DFT results

SbAt3 (R-3), sheet, 1 layer by HSE03 → computed min. direct gap 2.352 eV, hole effective mass (harmonic mean over directions) 1.060 mₑ